Computed values

## bare anatase TiO<sub>2</sub>(001), etch step CF4(g) → CF3 (on 1 O and 1 Ti) + F (on 1 Ti), with the surface's Ti-O parted (CF4 breaking its C-F bond), 1.28 nm² cell
r2SCAN+rVV10 results
remark: the saddle covers only a later part of the step; the surface is metastable, as it has a lower form
interatomic F-C distance in the activated complex (bond cleaved by the reaction): 1.94 Å
lower bound on the barrier's imaginary frequency along the reaction coordinate at the transition state: 334 cm^-1